1. RhZr3C (Cmcm, #63): r²SCAN incompressibility 157 GPa
2. CuIr5La8 (I-4, #82): r²SCAN incompressibility 65 GPa